DFT results

| formula | space group | system | functional | remark | result |
|---|---|---|---|---|---|
| oxidative attack of Br2 on the Ge–Si bond of the Ge(SiH3)(OH)2–SiH3 cluster model of SiGe in water | - | extra explicit H2O: 3, etchant: 1 mol/L, mechanism: one-step oxidation | ωB97M-V/SMD//B3LYP-D4 | this method missed its lab check; ωB97M-V's barriers for Ge and SiGe are far above those from measured etch rates | ΔE‡_elec(gas) contribution to ΔG‡ (25 °C) 11.2 kJ/mol; implicit solvation contribution to the free energy barrier at 25 °C 16.1 kJ/mol; ZPE part of the Gibbs barrier (25 °C) 5.9 kJ/mol; thermal contribution to the activation enthalpy (excluding zero-point energy) at 25 °C 0.2 kJ/mol; entropy term (-TΔS) of the free energy barrier at 25 °C 55.7 kJ/mol |
| (2×1)-reconstructed Si(100) surface with each dimer atom capped by a single Cl | - | etch step (*Si)2SnCl2 → the surface without it + SnCl2(g) (SnCl2 leaving; once the site has reacted with 1 Cl2; Sn in place of the reacting Si atom), supercell cross-section 1.18 nm² | r²SCAN+rVV10 | this method missed its lab check on desorption; includes the strain of a crowded layer | net energy change of the reaction ending in isolated products 0.96 eV |
| Re on W's site in free-standing monolayer WSe2 (2H) under 2% biaxial compression | - | - | HSE06 | such sites, shapes and spins missed their lab check | M_tot (spin only, q = -1) 0.0 μB; minimum Re–Se distance for defect charge -1 2.44 Å; Q_B(Re) at q = -1 0.61 e |
| gas-phase dissociation ZrCl2(OMe)2 → ZrCl2(OMe) + OCH3 | - | - | B2GP-PLYP-D3(BJ)//ωB97X-D3(BJ) | not checked against measurements | energy required to break the bond at T = 0 K 5.03 eV |
| diamond-cubic Ge | Fd-3m | Bi on Ge's site next to a vacancy of Ge, net spin 1 μB at charge -2 and 0 μB at charge -3 | HISS | - | mass-weighted displacement ΔQ between charge states -2 and -3 2.44 amu^½ Å; maximum displacement of any atom between the q = -2 and q = -3 geometries 0.10 Å |
| neutral Mg atom interacting with a neutral Zr atom in vacuum | - | state: lowest found, energy reference: free atoms | scalar-relativistic ωB97M-V | not checked against measurements | E_int at R = 1.8 Å 5.839 eV; E_int at R = 2 Å 3.190 eV; E_int at R = 2.2 Å 1.619 eV; E_int at R = 2.4 Å 0.721 eV; E_int at R = 2.6 Å 0.245 eV |
| the reaction CH2C(O)CHC(C)O* → CH2C(O)CHCC* + O* on Ru(10-11) | - | - | rev-vdW-DF2 | this method missed its lab check | intrinsic activation energy of the surface step, from the adsorbed reactant 0.97 eV |
| amorphous InGaZnO_x (In/Ga/Zn molar ratio 2/1/1) | - | Ga atom (bonded to 4 O at 1.82 to 1.89 Å), no defects, quench #3 | r2SCAN | such values missed their lab check; a learned potential made the glass | gallium-71 quadrupolar coupling C_Q 8.2 MHz; η (EFG) 0.64 |